DFT results

non-crystalline InGaZnO4, O atom (bonded to 1 In, 1 Ga and 2 Zn at 1.89 to 2.34 Å), defect-free quenched configuration #2 / LAK on r2SCAN geometries (remark: such values missed their lab check; a learned potential made the glass) / quadrupole coupling C_Q of ¹⁷O: 3.50 MHz